Formula & Case & Method & Remark & gas-phase mole fraction at the 1 Torr saturation temperature \\
\hline
gaseous Ga2(C5H4N)2(Me)4 in the saturated vapor over solid Ga2(C5H4N)2(Me)4 (C5H4N has SMILES [c-]1ccccn1) & crystalline molecular solid, C2/c, 4 formula units per primitive unit cell, crystallographic disorder removed in the model & r2SCAN+rVV10//rev-vdW-DF2 & the same calculation in rev-vdW-DF2 missed its lab check on differences between like compounds; melting and decomposition are ignored & 1 \\